A Zn atom (bonded to 4 O; 3.86 Å from the defect) at interstitial H (charge -1; as a hydroxyl; nearest metals Zn at 2.5 Å, Zn at 2.6 Å, Zn at 2.6 Å, Zn at 2.7 Å and In at 2.7 Å) in a-In-Zn-O (cation ratio In:Zn = 1:5) was studied in DFT-r2SCAN (remark: not checked against measurements; a learned potential made the glass; it may ionize in a larger cell; metals trap two of the electrons, and in HSE06 such forms are almost never as stable as charge +1; includes a lasting rearrangement of the glass; without the cell's charged background, about 0.2 eV higher per unit of positive charge; with the core hole its sign may differ), where its initial-state contribution to the Zn 1s binding energy shift from the average over Zn atoms in the defect-free film equals -0.28 eV and its initial-state Zn 1s core-level binding energy shift relative to the same atom in the defect-free structure equals -0.47 eV.
Within DFT-r2SCAN, a Zn atom (bonded to 5 O; 3.14 Å from the defect) at an O vacancy (charge +2; the missing O was bonded to 3 Ga; nearest metals Ga at 2.2 Å, Ga at 2.5 Å, Ga at 2.6 Å, Ga at 3.1 Å and Zn at 3.1 Å) in a-Ga-Zn-O (cation ratio Ga:Zn = 5:1) (remark: not checked against measurements; a learned potential made the glass; without the cell's charged background, about 0.2 eV higher per unit of positive charge; with the core hole its sign may differ) is found to have an initial-state contribution to the Zn 1s binding energy shift from the average over Zn atoms in the defect-free film of 0.11 eV and an initial-state Zn 1s core-level binding energy shift relative to the same atom in the defect-free structure of -0.16 eV.
A Zn atom (bonded to 5 O; 3.93 Å from the defect) at interstitial H (charge -1; as H on metal; nearest metals In at 1.8 Å, In at 2.3 Å, In at 2.7 Å, In at 3.0 Å and Ga at 3.2 Å) in amorphous InGaZnO_x (In/Ga/Zn molar ratio 3/1/1) was studied in DFT-r2SCAN (remark: not checked against measurements; a learned potential made the glass; usually not the lowest form at this charge; without the cell's charged background, about 0.2 eV higher per unit of positive charge; with the core hole its sign may differ), where its initial-state contribution to the Zn 1s binding energy shift from the average over Zn atoms in the defect-free film equals 0.17 eV and its initial-state Zn 1s core-level binding energy shift relative to the same atom in the defect-free structure equals -0.12 eV.
Within DFT-r2SCAN, a Zn atom (bonded to 4 O; 2.96 Å from the defect) at an O vacancy with one H 3.9 Å away (charge -1; as H on metal; the missing O was bonded to 1 Ga and 3 Zn; the metals nearest to the vacant site are Zn at 1.5 Å, Zn at 1.6 Å, Zn at 1.8 Å, Zn at 2.0 Å and Zn at 3.3 Å) in a-Ga-Zn-O (cation ratio Ga:Zn = 1:2) (remark: not checked against measurements; a learned potential made the glass; metals trap two of the electrons, and in HSE06 such forms are almost never as stable as charge +1; without the cell's charged background, about 0.2 eV higher per unit of positive charge; with the core hole its sign may differ) is found to have an initial-state contribution to the Zn 1s binding energy shift from the average over Zn atoms in the defect-free film of -0.18 eV and an initial-state Zn 1s core-level binding energy shift relative to the same atom in the defect-free structure of -0.14 eV.
A Zn atom (with a share of the trapped electrons; neighbours O at 1.94, 1.99 and 2.17 Å; nearest metal Zn at 2.44 Å; 1.83 Å from the defect) at an O vacancy holding one H (charge -1; as H on metal; the missing O was bonded to 4 Zn; nearest metals Zn at 1.8 Å, Zn at 1.8 Å, Zn at 2.0 Å, Zn at 2.1 Å and Zn at 2.9 Å) in amorphous In-Zn oxide (In:Zn = 1:2) was studied in DFT-r2SCAN (remark: not checked against measurements; a learned potential made the glass; it may ionize in a larger cell; metals trap two of the electrons, and in HSE06 such forms are almost never as stable as charge +1; without the cell's charged background, about 0.2 eV higher per unit of positive charge; with the core hole its sign may differ), where its initial-state contribution to the Zn 1s binding energy shift from the average over Zn atoms in the defect-free film equals 0.98 eV and its initial-state Zn 1s core-level binding energy shift relative to the same atom in the defect-free structure equals 0.92 eV.
A Zn atom (bonded to 4 O; to 5 O without the defect; 2.41 Å from the defect) at an O vacancy holding one H (charge +1; as H on metal; the missing O was bonded to 1 In and 2 Zn; nearest metals Zn at 1.9 Å, In at 1.9 Å, Zn at 2.4 Å, In at 3.4 Å and In at 3.5 Å) in a-In-Zn-O (cation ratio In:Zn = 2:1) was studied in DFT-r2SCAN (remark: not checked against measurements; a learned potential made the glass; without the cell's charged background, about 0.2 eV higher per unit of positive charge; with the core hole its sign may differ), where its initial-state contribution to the Zn 1s binding energy shift from the average over Zn atoms in the defect-free film equals -0.04 eV and its initial-state Zn 1s core-level binding energy shift relative to the same atom in the defect-free structure equals 0.45 eV.
A Zn atom (bonded to 4 O; 2.66 Å from the defect) at interstitial H (charge -1; as a hydroxyl; nearest metals In at 2.5 Å, Zn at 2.7 Å, Zn at 2.7 Å, In at 3.6 Å and Ga at 3.6 Å) in amorphous InGaZnO$_4$ with a low mass density of 4.75 g cm⁻³ was studied in DFT-r2SCAN (remark: not checked against measurements; a learned potential made the glass; metals trap two of the electrons, and in HSE06 such forms are almost never as stable as charge +1; without the cell's charged background, about 0.2 eV higher per unit of positive charge; with the core hole its sign may differ), where its initial-state contribution to the Zn 1s binding energy shift from the average over Zn atoms in the defect-free film equals -0.62 eV and its initial-state Zn 1s core-level binding energy shift relative to the same atom in the defect-free structure equals -0.01 eV.
A Zn atom (bonded to 4 O; to 5 O without the defect; 2.09 Å from the defect) at an O vacancy (charge 0; the missing O was bonded to 3 In and 1 Zn; nearest metals In at 2.1 Å, Zn at 2.1 Å, In at 2.1 Å, In at 2.4 Å and In at 3.8 Å) in a-In-Zn-O (cation ratio In:Zn = 5:1) was studied in DFT-r2SCAN (remark: not checked against measurements; a learned potential made the glass; it may ionize in a larger cell; with the core hole its sign may differ), where its initial-state contribution to the Zn 1s binding energy shift from the average over Zn atoms in the defect-free film equals 0.72 eV and its initial-state Zn 1s core-level binding energy shift relative to the same atom in the defect-free structure equals 0.42 eV.
Within DFT-r2SCAN, a Zn atom (bonded to 4 O; 3.30 Å from the defect) at an O vacancy with one H 3.9 Å away (charge -1; as H on metal; the missing O was bonded to 3 Ga; the metals nearest to the vacant site are Ga at 1.3 Å, Ga at 1.5 Å, Zn at 1.8 Å, Zn at 3.2 Å and Zn at 3.3 Å) in amorphous Ga-Zn oxide (Ga:Zn = 1:1) (remark: not checked against measurements; a learned potential made the glass; metals trap two of the electrons; without the cell's charged background, about 0.2 eV higher per unit of positive charge; with the core hole its sign may differ) is found to have an initial-state contribution to the Zn 1s binding energy shift from the average over Zn atoms in the defect-free film of -0.64 eV and an initial-state Zn 1s core-level binding energy shift relative to the same atom in the defect-free structure of -0.48 eV.
Within DFT-r2SCAN, a Zn atom (with a share of the trapped electrons; neighbours O at 1.91, 1.99 and 1.99 Å; nearest metal In at 2.62 Å; 4.74 Å from the defect) at interstitial H (charge -1; as a hydroxyl; nearest metals Zn at 2.3 Å, Zn at 2.5 Å, Zn at 2.7 Å, In at 2.7 Å and In at 2.7 Å) in a-In-Zn-O (cation ratio In:Zn = 1:3) (remark: not checked against measurements; a learned potential made the glass; it may ionize in a larger cell; metals trap two of the electrons, and in HSE06 such forms are almost never as stable as charge +1; without the cell's charged background, about 0.2 eV higher per unit of positive charge; with the core hole its sign may differ) is found to have an initial-state contribution to the Zn 1s binding energy shift from the average over Zn atoms in the defect-free film of 0.63 eV and an initial-state Zn 1s core-level binding energy shift relative to the same atom in the defect-free structure of 0.47 eV.
Within DFT-r2SCAN, a Zn atom (bonded to 4 O; 2.76 Å from the defect) at an O vacancy holding one H (charge -1; as H on metal; the missing O was bonded to 1 Ga and 3 Zn; nearest metals Ga at 1.7 Å, Zn at 1.8 Å, Zn at 2.3 Å, Zn at 2.6 Å and Zn at 3.1 Å) in a-Ga-Zn-O (cation ratio Ga:Zn = 1:5) (remark: not checked against measurements; a learned potential made the glass; it may ionize in a larger cell; metals trap two of the electrons, and in HSE06 such forms are almost never as stable as charge +1; without the cell's charged background, about 0.2 eV higher per unit of positive charge; with the core hole its sign may differ) is found to have an initial-state contribution to the Zn 1s binding energy shift from the average over Zn atoms in the defect-free film of -0.12 eV and an initial-state Zn 1s core-level binding energy shift relative to the same atom in the defect-free structure of 0.04 eV.
Within DFT-r2SCAN, a Zn atom (bonded to 4 O; to 5 O without the defect; 3.68 Å from the defect) at an O vacancy with one H 3.7 Å away (charge -1; as H on metal; the missing O was bonded to 1 Ga and 3 Zn; the metals nearest to the vacant site are Ga at 1.3 Å, Ga at 1.7 Å, Zn at 2.3 Å, Zn at 3.3 Å and Zn at 3.4 Å) in amorphous InGaZnO_x (In/Ga/Zn molar ratio 1/3/6) (remark: not checked against measurements; a learned potential made the glass; metals trap two of the electrons, and in HSE06 such forms are almost never as stable as charge +1; without the cell's charged background, about 0.2 eV higher per unit of positive charge; with the core hole its sign may differ) is found to have an initial-state contribution to the Zn 1s binding energy shift from the average over Zn atoms in the defect-free film of 0.46 eV and an initial-state Zn 1s core-level binding energy shift relative to the same atom in the defect-free structure of 0.27 eV.
A Zn atom (bonded to 5 O; 2.56 Å from the defect) at interstitial H (charge +1; as a hydroxyl; nearest metals Zn at 2.3 Å, Zn at 2.3 Å, Zn at 2.6 Å, In at 2.6 Å and In at 2.8 Å) in a-In-Zn-O (cation ratio In:Zn = 1:1) was studied in DFT-r2SCAN (remark: not checked against measurements; a learned potential made the glass; without the cell's charged background, about 0.2 eV higher per unit of positive charge; with the core hole its sign may differ), where its initial-state contribution to the Zn 1s binding energy shift from the average over Zn atoms in the defect-free film equals -0.12 eV and its initial-state Zn 1s core-level binding energy shift relative to the same atom in the defect-free structure equals -0.03 eV.
A Zn atom (bonded to 5 O; 2.69 Å from the defect) at interstitial H (charge -1; as H on metal; nearest metals In at 1.8 Å, In at 2.0 Å, Zn at 2.5 Å, Zn at 2.7 Å and In at 2.9 Å) in amorphous InGaZnO_x (In/Ga/Zn molar ratio 5/1/3) was studied in DFT-r2SCAN (remark: not checked against measurements; a learned potential made the glass; usually not the lowest form at this charge; without the cell's charged background, about 0.2 eV higher per unit of positive charge; with the core hole its sign may differ), where its initial-state contribution to the Zn 1s binding energy shift from the average over Zn atoms in the defect-free film equals -0.20 eV and its initial-state Zn 1s core-level binding energy shift relative to the same atom in the defect-free structure equals 0.07 eV.
A Zn atom (bonded to 4 O; 3.67 Å from the defect) at an O vacancy holding one H (charge -1; as H on metal; the missing O was bonded to 3 Ga; nearest metals Ga at 1.2 Å, Ga at 1.8 Å, Ga at 2.8 Å, Ga at 2.9 Å and Zn at 3.5 Å) in a-Ga-Zn-O (cation ratio Ga:Zn = 2:1) was studied in DFT-r2SCAN (remark: not checked against measurements; a learned potential made the glass; metals trap two of the electrons; without the cell's charged background, about 0.2 eV higher per unit of positive charge; with the core hole its sign may differ), where its initial-state contribution to the Zn 1s binding energy shift from the average over Zn atoms in the defect-free film equals 0.61 eV and its initial-state Zn 1s core-level binding energy shift relative to the same atom in the defect-free structure equals 0.02 eV.
A Zn atom (bonded to 4 O; 3.52 Å from the defect) at an O vacancy holding two H (charge +2; as one H on metal and a hydroxyl; the missing O was bonded to 1 In, 1 Ga and 2 Zn; nearest metals Zn at 2.0 Å, Zn at 2.0 Å, In at 2.2 Å, Ga at 2.4 Å and Zn at 3.4 Å) in amorphous InGaZnO_x (In/Ga/Zn molar ratio 1/1/2) was studied in DFT-r2SCAN (remark: not checked against measurements; a learned potential made the glass; without the cell's charged background, about 0.2 eV higher per unit of positive charge; with the core hole its sign may differ), where its initial-state contribution to the Zn 1s binding energy shift from the average over Zn atoms in the defect-free film equals -0.33 eV and its initial-state Zn 1s core-level binding energy shift relative to the same atom in the defect-free structure equals -0.01 eV.
Within DFT-r2SCAN, a Zn atom (bonded to 3 O; to 4 O without the defect; 3.77 Å from the defect) at an O vacancy with one H 2.7 Å away (charge -1; as H on metal; the missing O was bonded to 1 In, 1 Ga and 1 Zn; the metals nearest to the vacant site are Zn at 1.8 Å, In at 1.8 Å, In at 2.8 Å, In at 2.9 Å and Ga at 3.1 Å) in amorphous In-Ga-Zn oxide (In:Ga:Zn = 4:2:3) (remark: not checked against measurements; a learned potential made the glass; metals trap two of the electrons, and in HSE06 such forms are almost never as stable as charge +1; without the cell's charged background, about 0.2 eV higher per unit of positive charge; with the core hole its sign may differ) is found to have an initial-state contribution to the Zn 1s binding energy shift from the average over Zn atoms in the defect-free film of 0.71 eV and an initial-state Zn 1s core-level binding energy shift relative to the same atom in the defect-free structure of 0.36 eV.
Within DFT-r2SCAN, a Zn atom (bonded to 4 O; 3.09 Å from the defect) at an O vacancy (charge 0; the missing O was bonded to 1 In and 2 Ga; nearest metals Ga at 1.6 Å, Ga at 1.6 Å, In at 2.9 Å, Ga at 3.1 Å and Zn at 3.1 Å) in amorphous In-Ga-Zn oxide (In:Ga:Zn = 1:2:1) (remark: not checked against measurements; a learned potential made the glass; with the core hole its sign may differ) is found to have an initial-state contribution to the Zn 1s binding energy shift from the average over Zn atoms in the defect-free film of 0.25 eV and an initial-state Zn 1s core-level binding energy shift relative to the same atom in the defect-free structure of -0.08 eV.
A Zn atom (bonded to 4 O; 2.73 Å from the defect) at interstitial H (charge -1; as a hydroxyl; nearest metals Ga at 2.4 Å, Ga at 2.6 Å, Zn at 2.7 Å, Ga at 2.8 Å and In at 3.0 Å) in amorphous InGaZnO_x (In/Ga/Zn molar ratio 1/4/1) was studied in DFT-r2SCAN (remark: not checked against measurements; a learned potential made the glass; it may ionize in a larger cell; metals trap two of the electrons, and in HSE06 such forms are almost never as stable as charge +1; without the cell's charged background, about 0.2 eV higher per unit of positive charge; with the core hole its sign may differ), where its initial-state contribution to the Zn 1s binding energy shift from the average over Zn atoms in the defect-free film equals -0.14 eV and its initial-state Zn 1s core-level binding energy shift relative to the same atom in the defect-free structure equals -0.13 eV.
A Zn atom (bonded to 4 O; 3.96 Å from the defect) at an O vacancy (charge 0; the missing O was bonded to 1 In and 2 Zn; nearest metals Zn at 1.6 Å, Zn at 1.7 Å, In at 1.8 Å, Zn at 2.8 Å and In at 3.0 Å) in amorphous InGaZnO_x (In/Ga/Zn molar ratio 1/1/4) was studied in DFT-r2SCAN (remark: not checked against measurements; a learned potential made the glass; with the core hole its sign may differ), where its initial-state contribution to the Zn 1s binding energy shift from the average over Zn atoms in the defect-free film equals -0.08 eV and its initial-state Zn 1s core-level binding energy shift relative to the same atom in the defect-free structure equals -0.15 eV.
A Zn atom (bonded to 4 O; 3.07 Å from the defect) at an O vacancy (charge +2; the missing O was bonded to 1 In, 2 Ga and 1 Zn; nearest metals In at 2.1 Å, Zn at 2.3 Å, Ga at 2.4 Å, Ga at 2.4 Å and In at 2.8 Å) in amorphous InGaZnO_x (In/Ga/Zn molar ratio 1/3/2) was studied in DFT-r2SCAN (remark: not checked against measurements; a learned potential made the glass; without the cell's charged background, about 0.2 eV higher per unit of positive charge; with the core hole its sign may differ), where its initial-state contribution to the Zn 1s binding energy shift from the average over Zn atoms in the defect-free film equals 0.19 eV and its initial-state Zn 1s core-level binding energy shift relative to the same atom in the defect-free structure equals 0.01 eV.
Within DFT-r2SCAN, a Zn atom (neighbours O at 1.90, 2.05 and 2.08 Å; H at 1.66 Å; nearest metal Zn at 2.81 Å; 1.66 Å from the defect) at an O vacancy holding one H (charge -1; as H on metal; the missing O was bonded to 1 In, 1 Ga and 1 Zn; nearest metals In at 1.9 Å, Ga at 2.0 Å, Zn at 2.4 Å, In at 2.5 Å and Ga at 3.0 Å) in amorphous InGaZnO_x (In/Ga/Zn molar ratio 3/2/1) (remark: not checked against measurements; a learned potential made the glass; it may ionize in a larger cell; metals trap two of the electrons, and in HSE06 such forms are almost never as stable as charge +1; includes a lasting rearrangement of the glass; without the cell's charged background, about 0.2 eV higher per unit of positive charge; with the core hole its sign may differ) is found to have an initial-state contribution to the Zn 1s binding energy shift from the average over Zn atoms in the defect-free film of 0.82 eV and an initial-state Zn 1s core-level binding energy shift relative to the same atom in the defect-free structure of 0.52 eV.